First-principles data

amorphous SiO2 with 4.1 OH/nm², reaction O-H* + Ru(tmm)(CO)3 → O-Ru(CO)3(tmm·H)* (Ru(tmm)(CO)3 = tricarbonyl(trimethylenemethane)ruthenium) at a full inhibitor layer of (3-aminopropyl)triethoxysilane (bound by APTES + H* → SiC7H18NO2* + C2H6O; 1.4 per nm²), less one molecule per cell,, 1.45 nm² periodic slab, gas held at 10 Pa / transition-state theory on r2SCAN+rVV10 (remark: not checked against measurements; from a constrained structure, not a true saddle; one patch of a glass that a learned potential made; the slab has a lower form; with estimated vibrations) / Arrhenius E_a of the reaction from the adsorbed state at 250 °C 1.28 eV / log10 A (s⁻¹), reaction from the adsorbed state, 250 °C 11.9 / base-10 logarithm of the unimolecular rate constant from the adsorbed state in s⁻¹ at 250 °C -0.4 / base-10 logarithm of the reverse rate coefficient in s⁻¹ at 250 °C -0.4 / log10(forward TOF / s⁻¹) at 250 °C, without the back reaction -7.3